DFT results

| compound | space group | case | method | remark | result |
|---|---|---|---|---|---|
| hexagonal titanium tantalum boride Ti2TaB6 | P6/mmm | phosphorus atom occupying a boron lattice site (P_B), 1/18 substitution | HSE | - | density of states within about 0.4 eV of the Fermi level 0.222 states/eV per atom |
| HfRhPtAl | I-4m2 | Ga substituting for Al, 1 in 8 | HSE | - | substitution energy 0.38 eV |
| PdAuIn2 | P4/mmm | (110) surface, 4.7 Å film | BEEF-vdW | doubtful: the k-mesh, or the interpolation on it, may be too coarse | work function 4.59 eV |
| cubic cesium technetium bromide Cs2TcBr6 (111) surface | Fm-3m | film thickness 12.1 Å | r²SCAN | - | density of states within about 0.2 eV of the Fermi level 1.592 states/eV per atom |
| trigonal hafnium iridium antimonide Hf6IrSb2 | P31m | neutral hafnium-site vacancy (V_Hf) (14-fold site), 27-atom supercell | GGA-PBEsol | - | density of states within about 0.4 eV of the Fermi level 0.687 states/eV per atom |
| tetragonal intermetallic RhNiAl2 | P4/mmm | - | SevenNet-0 (machine-learned potential) | - | elastic constant C44 57.70 GPa; Poisson's ratio (Hill average) 0.416 |
| Ta3W2Fe | P4/mmm | neutral Fe vacancy, 24-atom cell | r²SCAN | - | mean outward shift of the defect site's first shell of neighbours -0.037 Å; largest shift of a host atom 0.037 Å |
| Ca5Mg | P-6m2 | - | r²SCAN+D3(BJ)-ATM | - | density of states within about 0.2 eV of the Fermi level 1.127 states/eV per atom |
| H6PNO4 | I-42d | Si substituting for P, 1 in 4 | GGA-PBEsol | doubtful: the cell's symmetry or starting geometry may have kept it from a lower structure | largest spin moment on one atom 0.103 μB |
| tetragonal hafnium zirconium nitride Hf4ZrN4 | I4/m | - | BEEF-vdW | - | density of states within about 0.4 eV of the Fermi level 0.385 states/eV per atom |
| RuCo2Al | - | (110) film, about 8 Å thick, with Pt for the outermost Al | PBEsol+DMFT | - | largest lasting moment of a d shell in the paramagnet 1.036 μB; largest instantaneous moment of a d shell 1.714 μB; mass enhancement of the quasiparticles 2.228 |
| orthorhombic barium copper oxide Ba2CuO3 | Immm | tin atom occupying a copper lattice site (Sn_Cu), 1/5 substitution | GGA-PBEsol | - | density of states within about 0.4 eV of the Fermi level 0.169 states/eV per atom |
| In2GaP3 | Cm | neutral In vacancy (site 3 of 4), 36-atom cell, from the pure elements | GGA-PBEsol | doubtful | formation energy 3.77 eV |
| tetragonal Cs2TeCl4Br2 | I4/mmm | neutral cesium-site vacancy (V_Cs), 36-atom supercell | TPSS | doubtful: the moment doesn't fit the electron count, so bands are partly filled on this k-mesh | net spin moment of the cell 0.750 μB; largest spin moment on one atom 0.030 μB |
| tetragonal titanium tantalum antimonide Ti2TaSb | P4_2/mmc | neutral antimony-site vacancy (V_Sb), 32-atom supercell | r²SCAN | - | mean outward shift of the defect site's first shell of neighbours -0.003 Å; largest shift of a host atom 0.052 Å |
| orthorhombic TiGeO4 | Pmmm | nitrogen atom occupying an oxygen lattice site (N_O) (next to 1 Ge and 2 Ti), 1/24 substitution | r²SCAN+rVV10 | - | net spin moment of the cell 1 μB; largest spin moment on one atom 0.675 μB |
| Pt3SSe2Te3 | Cm | - | rVV10 | - | density of states within about 0.4 eV of the Fermi level 0.344 states/eV per atom |
| orthorhombic calcium thorium bromide CaThBr6 | Pmma | - | r²SCAN+rVV10 | - | calculated smallest direct gap 2.603 eV |
| triclinic GaIn3As3Sb | P1 | iron atom occupying a gallium lattice site (Fe_Ga), 1/4 substitution | HSE | - | calculated gap between filled and empty levels 0.146 eV; net spin moment of the cell 5 μB; largest spin moment on one atom 3.702 μB |
| tetragonal scheelite VBiO4 | - | - | HSE | - | calculated band gap 3.41 eV |
| Mn3Fe5 | R-3m | - | r²SCAN | not the ground state; doubtful: it includes the strain energy of another functional's geometry | formation energy 0.66 eV/atom |
| Co2Pt3 | I4/mmm | - | HSE12s | - | density of states within about 0.2 eV of the Fermi level 0.295 states/eV per atom; spin polarisation near the Fermi level -18.34 %; largest spin moment on one atom 2.561 μB |
| tetragonal intermetallic Sc2GaSn3 (001) surface | I4_1/amd | film thickness 22.6 Å | HSE | - | work function 4.03 eV |
| rhombohedral tin germanide SnGe11 | R3 | neutral germanium-site vacancy (V_Ge) (site 4 of 7), 48-atom supercell | r²SCAN+SOC | - | density of states within about 0.4 eV of the Fermi level 0.151 states/eV per atom |